Calculations on TaMoN (space group P4/nmm) with MS-PBEl yield a density of states within about 0.4 eV of the Fermi level of 0.267 states/eV per atom.